Calculated properties

| Crystal | Space group | Functional | Result |
|---|---|---|---|
| Cd(BF4)F | C2/c, #15 | r²SCAN | zz component of the Cd electric-field-gradient tensor in its principal axis system -17.1 ×10²¹ V/m²; Cd quadrupolar asymmetry parameter ηQ 0.15; zz component of the B electric-field-gradient tensor in its principal axis system -0.095 ×10²¹ V/m²; B quadrupolar asymmetry parameter ηQ 0.76; absolute value of eQV_zz/h at the boron nucleus 0.093 MHz; highest ν_NQR(B) 0.051 MHz |
| Sr5Ag2Ga2 | Cmce, #64 | r²SCAN | density of states at the Fermi energy 0.81 per eV per atom |
| MgCu6Ga6 | Immm | r²SCAN | mean atoms-in-molecules (AIM) basin volume for Mg 6.4 Å3; mean atoms-in-molecules (AIM) basin volume for Cu 13.3 Å3; mean atoms-in-molecules (AIM) basin volume for Ga 16.1 Å3 |
| Mg3Rh4Al | P4/mmm, #123 | r²SCAN | (ρλ)_max (worst transport axis) 15.2 ×10⁻¹⁶ Ω m² |
| BaPtF | R-3m, #166 | r2SCAN+SOC | valence-band spin splitting 0.00 meV; valence-band spin-splitting coefficient α 0.00 eV Å; spin splitting of the conduction band 0.00 meV; coefficient α of the linear-in-k spin splitting in the conduction band 0.00 eV Å |
| Mg6MnFeO8 | P4/mmm, #123 | r²SCAN | Néel temperature TN 325 K; T_ord (mean field) 458 K; θCW -462 K; magnon bandwidth 65 meV; maximum spin-wave velocity 22 km s⁻¹ |
| CuZn8 | I4/mmm | r²SCAN | E_form 0.0 eV atom⁻¹ |
| La8Sn5As | I-4, #82 | r²SCAN | bare plasma frequency ωpl 1.25 eV; Fermi velocity vF (rms) 1.43 ×10⁵ m/s; ρ0λ product 49.8 ×10⁻¹⁶ Ω m²; minimum unscreened plasma frequency 0.99 eV; maximum plasma frequency 1.37 eV; best-axis ρλ 42.9 ×10⁻¹⁶ Ω m² |
| CaVF4 | I41md, #109 | r2SCAN+U | E_form -3.6 eV atom⁻¹ |
| Tl2PbMo2O8 | R-3m | r²SCAN | hole effective mass in the ab plane 1.9 m_0; mh* (∥ c) 3.9 m_0 |
| TlV5S8 | Cm, #8 | r²SCAN | b-axis hole effective mass 1.2 m_0; hole eff. mass (22° from [101]) 1.4 m_0; hole eff. mass (18° from [10−1]) 2.0 m_0 |
| NiRh4Ge2 | R-3m, #166 | r²SCAN | interband contribution to ε2 at 3 eV 13; interband contribution to ε2 at 5 eV 7.5 |
| Na3CrN3 | Cmc21, #36 | r²SCAN | mean atoms-in-molecules (AIM) basin volume for Na 9.0 Å3; mean atoms-in-molecules (AIM) basin volume for Cr 8.0 Å3; mean atoms-in-molecules (AIM) basin volume for N 20.3 Å3 |
| LaY4Cu5 | P4/mmm, #123 | r²SCAN | real part of the dielectric function at 633 nm -3.4; imaginary part of the relative permittivity at 633 nm 7.4 |
| Dy2Mo2O7 | I41/a, #88 | r2SCAN+U | n-type DOS effective mass 1.1 m_0; conduction band effective density of states Nc at room temperature 2.9e+19 cm^-3; energy offset of the next same-spin conduction band 0.39 eV; separation between the spin-up and spin-down conduction band minima 1.26 eV; effective mass (holes) 1.9 m_0; hole DOS effective mass 3.6 m_0 |
| Sr2CaF6 | Immm, #71 | r²SCAN | effective mass of electrons 0.55 m_0 |
| NiMoO4 | Cmcm, #63 | r2SCAN+U | Pugh's ductility index (B/G) 1.64; vl 5.34 km s⁻¹; shear sound velocity 3.10 km s⁻¹; average sound velocity 3.44 km s⁻¹; T_Debye 439 K; theoretical minimum κL 1.2 W/mK |
| Na3Mg2CoO6 | C2/m | r2SCAN+U shifted to the HSE06 gap | theoretical E_onset − Eg 0.04 eV; photon energy hν at the 10 per micron onset of direct absorption 2.35 eV; direct optical absorption coefficient α at λ = 589 nm 0.00 per μm; limiting efficiency of a 0.5-micrometre-thick solar cell based on the direct absorption spectrum 18.7 % |
| Hf4NbC5 | I4/m, #87 | r²SCAN | unscreened Drude ħω_p 4.71 eV; lowest plasmon energy ħω_pl 16.82 eV; αs (opaque sample) 54 %; visible light transmission (VLT) through a 10 nm film 33 %; hyperbolic window width 0.00 eV; interband ε2 averaged over 800–2500 nm 9.5 |
| Hf4CoRu3 | Pmmm, #47 | r²SCAN | cobalt site moment 1.49 μ_B |
| Sr2CoO4 | C2/m | r2SCAN+U | mean atoms-in-molecules (AIM) basin volume for Sr 16.1 Å3; mean atoms-in-molecules (AIM) basin volume for Co 6.8 Å3; mean atoms-in-molecules (AIM) basin volume for O 13.2 Å3 |
| Y3AuAl3Ge2 | P-62m, #189 | r²SCAN | average volume per atom 20 Å³ per atom |
| RbTlCaBr6 | P-31c | r²SCAN | bandgap (r2SCAN, SOC not included) 2.18 eV |
| CaPaMo2O8 | I-4, #82 | r2SCAN+U | O 2p orbital occupancy per atom 4.8; occupied O 2p band centre relative to the VBM -4.28 eV |